DFT results

one Ne atom on free-standing monolayer 1H-MoS2 with two neighbouring S vacancies in the upper face
functional: HSE06-D3(BJ) on r²SCAN+rVV10 geometries
remark: r2SCAN+rVV10 missed its lab check on the few such cases measured; bonds of the sheet break open; new bonds form within the sheet; partly strain, at r2SCAN+rVV10's lattice constant
energy relative to the free gas (at the transition state for passing through): 7.31 eV
barrier to pass through the sheet from its physisorption well on the upper side: 7.37 eV

one H2S molecule on free-standing monolayer H-phase MoS2 with a seven-atom vacancy of one Mo and its six S neighbours
functional: HSE06-D3(BJ) on r²SCAN+rVV10 geometries
remark: r2SCAN+rVV10 missed its lab check on the few such cases measured; the empty opening is metastable; one such state, which may not be the lowest
energy relative to the free gas (dissociated and chemisorbed): -4.05 eV